- Sn2Ge2SeS3, ultrathin sheet: LDA theoretical VBM–CBM gap 0.74 eV